{"compound": "wurtzite Al0.75Sc0.25N with P on 4.17% of the anion sites", "system": "stress-free, one quasi-random Al36Sc12P2N46 cell, lowest unconstrained path found for polarization reversal in 48 formula units", "method": "r2SCAN", "remark": "not checked against measurements", "energy barrier to polarisation reversal, ΔEb [meV per formula unit]": 74.9}
{"compound": "a-In-Zn-O (cation ratio In:Zn = 1:3)", "system": "O atom (bonded to 3 In and 1 Zn; 3.82 Å from the defect) at an O vacancy holding one H (charge -1; as H on metal; the missing O was bonded to 1 In and 3 Zn; nearest metals Zn at 1.9 Å, Zn at 2.1 Å, Zn at 2.1 Å, In at 2.2 Å and Zn at 3.1 Å)", "method": "LAK on r²SCAN geometries", "remark": "such values missed their lab check; a learned potential made the glass; it may ionize in a larger cell; metals trap two of the electrons, and in HSE06 such forms are almost never as stable as charge +1", "oxygen-17 quadrupolar coupling C_Q [MHz]": 3.89}